HSE06 gives zinc phosphorus triselenide [No. 148] a calculated band gap of 2.14 eV. r2SCAN predicts that YSnBr (yttrium tin bromide) [No. 129] has a calculated density of 5.98 g/cc, an E<sub>coh</sub> per atom of 4.13 eV per atom and a DOS(E<sub>F</sub>) of 0.18 per eV per atom. r2SCAN predicts that nickel hydride [No. 186] has a highest Γ-point phonon frequency without LO–TO splitting of 1291 cm⁻¹, a frequency of the lowest-lying optical mode of 84 cm⁻¹ and an in-phase vibration frequency of H and its periodic replicas of 1173 cm⁻¹. r2SCAN+rVV10 gives TaVTe (tantalum vanadium telluride) [No. 129] (spin-restricted) an E<sub>form</sub> of -0.15 eV per atom.